According to DFT-HSE06, a Si vacancy near the interface of SiO2 on the polar faces of 4H-SiC (5.8 Å into the 4H-SiC from interface 1, the Si face, (0001), of 4H-SiC against SiO2, at a site bonded to 4 C) (remark: one site in one model; the defect moves or rebonds away from this site; this method missed its lab check) has an isotropic C-13 hyperfine coupling of the atom with the most spin (charge state 0) of 56.9 MHz.

According to PBEsol + Boltzmann transport with a constant mean free path, NiAs-type BiNi (P63/mmc, no. 194) (structure optimized with r2SCAN) (remark: the same calculation in r2SCAN missed its lab check) has an apparent carrier density from the size of the mean Hall coefficient at 295 K of 7.24 ×10²² cm⁻³ and a Hall mobility at 295 K per nm of mean free path of 0.968 cm²/(V s).

According to DFT-r2SCAN, a recoiling N atom in Si3N4 (β-Si3N4 structure, off the threefold axes, bonded to 3 Si, 182-atom cell at 0 K, kicked about 3° off [-1010], 55° from pointing at a bonded neighbour, on a line that passes 0.5 Å from the N atom 4.1 Å ahead, one trajectory after a recoil of 17.2 eV) (remark: not checked against measurements) has a potential energy over the perfect crystal's (at the trajectory's highest frame) of 14.68 eV.

At the DFT-r2SCAN level, H_O in low-density a-InGaZnO4 (4.75 g/cm³) (total charge +1, H lying 2.64 Å from the closest O and forming bonds of 2.03, 2.07 and 2.35 Å to In) (remark: a learned potential made the glass; this method's wavenumbers just missed their lab check) shows a highest harmonic wavenumber of H of 1044 cm-1 and a Bader charge of H of -0.49 e.

According to RPBE//rev-vdW-DF2, the reaction Ru(Me-amd)2(CO)2* → Ru(Me-amd)(CO)2* + Me-amd* on Ru(10-11) (Me-amd: N,N'-dimethylacetamidinate) (remark: this method puts whole depositions too far uphill) has a reaction energy (each species adsorbed separately) of -1.43 eV.

At the r²SCAN+rVV10 level, Hf(NEtMe)4 adsorbed on bare Si(100), with buckled dimers (p(2×2)) (undissociated, 0.42 molecules/nm²) (remark: this method missed its lab check) shows an adsorption energy (negative if bound) of -4.14 eV.

At the RPBE//PBE0-D3(BJ) level, the gas-phase reaction Al(dmap)(CH3)2 → Al(CH3N(CH3)CHCH(CH3)O)(CH3) + CH4 (dmap: 1-dimethylamino-2-propoxide) (remark: the same calculation in ωB97M-V missed its lab check on main-group barriers) shows an activation enthalpy at 298 K (one step) of 234.4 kJ/mol.

According to r²SCAN-D4//PBE0-D3(BJ), the gas-phase reaction GeCl3(Me-amd) → GeCl2(Me-amd) + Cl (Me-amd: N,N'-dimethylacetamidinato) has a bond dissociation enthalpy at 298 K of 356.5 kJ/mol.

At the PBE0-D3(BJ) level, the gas-phase reaction ZnMe(NHMe) → ZnHMe + HN=CH2 (remark: not checked against measurements) shows a reaction enthalpy at 298 K of 128.6 kJ/mol and a reaction entropy at 298 K and 1 bar of 122 J/(mol K).

At the DD-PBE0 on HSE06 geometries level, Ni in an interstitial position in monoclinic HfO2 (P21/c, no. 14) (charge -1, spin 1/2, about C1 symmetry, nucleus: Ni with 3 O at 1.94 to 2.14 Å and 5 Hf at 2.56 to 2.71 Å, part of the defect and with the most spin) (remark: transition-metal guests' couplings missed their lab check; this charge is never the stable one; much of the isotropic part may be the PAW potential's error; the orbital term is left out, and may be large) shows an isotropic ⁶¹Ni hyperfine coupling a of -119 MHz.

According to rev-vdW-DF2, TiBr adsorbed at the Al-terminated γ-TiAl(110) surface has a net Bader charge on the adsorbate of 0.07 e, a work function change on adsorption (one adsorbate per 1.37 nm²) of 0.07 eV and a highest harmonic wavenumber of the adsorbate of 277 cm-1.

At the PBE0-D3(BJ) on r²SCAN+rVV10 geometries level, one CH4 molecule in carbon-doped oxide (SiCOH) with one CH3 for every three Si (amorphous Si30C10O55H30 model) (diffusion bottleneck in a single cell, its center 1.27 Å from the closest atom of the guest-free glass, closest contact d(H···H) = 2.01 Å) (remark: not checked against measurements; the glass is a bond-switching model) shows a barrier to permeation (highest point of the easiest path through the glass, relative to the free gas) of 0.49 eV and a barrier to diffusion (highest point of the easiest path through the glass, relative to the lowest site) of 0.77 eV.

At the r²SCAN-D4/SMD//B3LYP-D4 with no outer waters level, the complexation reaction [CdCl2(H2O)4] + Cl⁻ ⇌ [CdCl3(H2O)3]⁻ + H2O in aqueous solution (remark: the same calculation in ωB97M-V/SMD missed its lab check; the method's mean absolute error on like measurements is 8.8 log units) shows a log10 of the binding constant at 25 °C of 6.5.

According to DFT-HSE06, V_O near the Al2O3/Al0.25Ga0.75N(0001) interface (depth 1.1 Å in a-Al2O3 from interface 2 with the N face (000-1) of Al0.25Ga0.75N, site with 3 Al neighbours) (remark: one site in one model; the defect moves or rebonds away from this site; this method missed its lab check) has an isotropic Ga-69 hyperfine coupling of the atom with the most spin (charge state +1) of 184.3 MHz.

According to DFT-PBEsol, Pca2₁ HfO2 with 3.12% Ba on cation sites, compensated by vacancies on 1.56% of O sites ((111) epitaxial film, biaxial strain of -2%, alloy modelled by one Hf31BaO63 SQS, spatially uniform switching by oxygen transit through the metal planes, via Pbcm) (remark: the same calculation in r2SCAN+rVV10 missed its lab check; real films switch at far lower fields) has an intrinsic coercive field from the path's steepest slope (forward) of 18.6 MV/cm and an intrinsic coercive field from the path's steepest slope (backward) of 21.9 MV/cm.

At the harmonic transition-state theory on RPBE//rev-vdW-DF2 level, CH3CH(CH3)NH(ads) → CH3CH(CH3)N(ads) + H(ads) on Si-terminated CoSi2(111) shows a log10 of the forward rate constant in s⁻¹ (200 °C) of -1.0, a log10 of the forward rate constant in s⁻¹ (300 °C) of 1.5, a log10 of the forward rate constant in s⁻¹ (400 °C) of 3.3 and a log10 of the backward rate constant in s⁻¹ (300 °C, per site at unit coverages) of 6.5.

According to transition-state theory on optB88-vdW//r²SCAN+rVV10 (no better than guessing on published processes), the initial uptake of HfCl4 after the inhibitor butylphosphonic acid (100 Pa; a layer with a one-molecule gap in each cell wherever it stays) on clean Ru(0001) compared with amorphous HfO2 with an OH density of 6.7 nm⁻² (10 Pa precursor partial pressure) (remark: r2SCAN+rVV10 missed its lab check on sticking probabilities; first steps on ideal surfaces, not a film's selectivity; one patch of a glass that a learned potential made; this approach missed its lab check on selectivity; uptake on HfO2 may be too high; uptake on Ru(0001) is rough) has a log10 of the uptake rate on Ru(0001) over that on HfO2 (150 °C) of -22.0 and a log10 of the uptake rate on Ru(0001) over that on HfO2 (250 °C) of -18.5.

According to DFT-PBEsol, W at the Σ5 (310)[001] symmetric tilt grain boundary in fcc Rh (one solute atom per 0.91 nm²) (remark: the same calculation in r2SCAN missed its lab check) has a segregation energy from a substitutional site in bulk Rh (negative if bound) (most stable site) of -0.22 eV.

According to DFT-r2SCAN, Sn interstitial in a-Ti42Si8N50 (starting positions at the largest voids, after relaxation, mean over sites) (remark: a learned potential made the glass) has a Bader charge of Sn (at rest) of 0.09 e, a Bader volume of Sn (at rest) of 25.2 Å³, a magnetic moment of Sn (at rest) of 0.0 μB and a distance from Sn to its nearest atom (at rest) of 2.39 Å.

According to RPBE, chlorine at the [1-10] tilt Σ3 (112) symmetric coincidence-site-lattice grain boundary in BCC Mo (solute coverage of one atom per 0.73 nm²) (remark: the same calculation in r2SCAN missed its lab check) has a segregation energy from a substitutional site in bulk Mo (negative if bound) (most stable site) of -0.55 eV.

At the DFT-PBEsol level, a vacant Ru site on the Al/Ru-terminated (211) facet of RuAl (structure type CsCl) (surface reconstruction not considered) (remark: the same calculation in r2SCAN missed its lab check on pure metals' adatoms; this ideal face wouldn't be stable in equilibrium; uses lower magnetic states in which it wasn't relaxed) shows a migration barrier (along [01-1]) of 2.20 eV and a migration barrier (across [01-1]) of 3.07 eV.

At the r²SCAN+rVV10 level, an inhibitor layer of 1,2,4-triazole (bound by triazole → C2H3N3*) on bare W(110) (1.48 nm² cell) (remark: this method missed its lab check on layers' densities and losses; sensitive to the site) shows a saturation coverage (until sites run out or further molecules gain over 2.5 eV less than the first) of 2.7 molecules per nm².

At the r²SCAN with a full core hole level, an O atom (neighbours Zn at 1.92 Å (which has 4 O), Zn at 2.00 Å (4 O), Zn at 2.01 Å (4 O), Zn at 2.05 Å (4 O); 2.42 Å from the defect) at an O vacancy (charge +2; the missing O was bonded to 1 Ga and 3 Zn; nearest metals Zn at 2.2 Å, Zn at 2.4 Å, Ga at 2.4 Å, Zn at 2.6 Å and Ga at 3.1 Å) in a-InGaZnO (In:Ga:Zn = 1:1:4) (spectrum broadened by 1 eV, photon energies calibrated using the experimental ZnO peak) (remark: such values missed their lab check; a learned potential made the glass) shows an onset of the O K-edge absorption (where the cross-section reaches 0.25 Mb) of 532.26 eV, a centroid of the O K-edge absorption (over 528 to 548 eV) of 538.52 eV, a peak energy of the O K-edge absorption (1st of 3 peaks) of 534.0 eV, a peak energy of the O K-edge absorption (2nd of 3 peaks) of 538.7 eV and a peak energy of the O K-edge absorption (3rd of 3 peaks) of 545.6 eV.

At the rev-vdW-DF2 level, a 1,5-cyclooctadiene (cod) adlayer on Cu(111) (0.9 nm² cell, cod: 1,5-cyclooctadiene) (remark: at best metastable in rev-vdW-DF2) shows a work function (3.3 per nm²) of 3.68 eV and a mean Bader charge per adsorbate (3.3 per nm²) of -0.09 e.

At the r²SCAN + T-matrix and Boltzmann transport level, S on As's site in cubic BAs (F-43m) (charge +1, no free-carrier scattering, 1e20 defects/cm³) (remark: this method missed its lab check on dopants that give free carriers) shows a lattice thermal conductivity at 200 K of 347 W/(m K), a lattice thermal conductivity at 400 K of 211 W/(m K) and a lattice thermal conductivity at 600 K of 161 W/(m K).

At the RPBE level, diffusion of Pt-site Mg via Pt vacancies in face-centered cubic Pt (path: the lowest for long-range travel) (remark: a rival form or path lies close; the same calculation in PBEsol missed its lab check) shows a lowest principal value of the saddle's elastic dipole less the ground state's orientation average (positive if it expands the crystal) of 0.1 eV, a middle principal value of the saddle's elastic dipole less the ground state's orientation average (positive if it expands the crystal) of 4.2 eV and a highest principal value of the saddle's elastic dipole less the ground state's orientation average (positive if it expands the crystal) of 10.7 eV.

According to CCSD(T)//ωB97X-D3(BJ), electron-impact dissociative attachment of AlBr3 gas forming AlBr2 and Br⁻ (remark: not checked against measurements) has a thermochemical threshold energy at 0 K of 0.93 eV.

According to PBEsol ΔSCF on r²SCAN+rVV10 geometries, a C atom (in a molecule with no bond to the surface; bonded to 3 H and C) of intact adsorbed EtI on a-SiO2 functionalized with OH at 4.1 groups/nm² (adsorption density 0.69 nm⁻²) (remark: its lab check passed, but had no case like this; one small patch, and a learned potential made the glass; the surface is metastable, as it has a lower form) has a core-level C 1s binding energy (from the vacuum level of the adsorbate-free surface, calibrated to one measured line) of 290.17 eV.

According to HSE06 on r²SCAN geometries, an H atom (of a hydroxyl; nearest O at 1.012 and 1.62 Å; its O has Zn at 1.98 Å (which has 3 O), In at 2.18 Å (5 O), Zn at 2.21 Å (5 O)) at an O vacancy holding two H (charge +2; as one H on metal and a hydroxyl; the missing O was bonded to 1 In and 3 Zn; nearest metals Zn at 1.9 Å, Zn at 1.9 Å, In at 2.4 Å, Zn at 2.5 Å and Zn at 3.0 Å) in amorphous oxide of In and Zn in the atomic ratio 1:3 (remark: such values missed their lab check, which had only other elements; a learned potential made the glass) has a quadrupole coupling C_Q of ²H of 0.171 MHz and a field-gradient asymmetry η of 0.04.

According to DFT-HSE06, Te on O's site in monoclinic ZrO2 (P21/c) (on the O site with 3 Zr neighbours at a mean 2.09 Å, net spin 1 μB at charge +3 and 0 μB at charge +2, in a metastable form at charge +3) (remark: it has rearranged away from the named sites; one charge is never the lowest (negative U); such barriers missed their lab check, and real ones can be far lower) has a classical capture barrier from the configuration-coordinate curves (electron capture at charge +3) of 1.39 eV and a Marcus capture barrier (electron capture at charge +3) of 1.53 eV.

According to r²SCAN-D4//PBE0-D3(BJ), the gas-phase reaction Si3H8 → Si2H6 + SiH2 (remark: not checked against measurements) has a reaction enthalpy at 298 K of 254.2 kJ/mol.

According to optB88-vdW//rev-vdW-DF2, the reaction AlH(CH3)2Cl* + TiCl3* → Al(CH3)2Cl* + TiHCl3* on the Al-terminated Al3Ti(110) surface (remark: this method puts whole depositions too far uphill; an adsorbate has partly split) has a reaction energy (each species adsorbed separately) of -0.23 eV.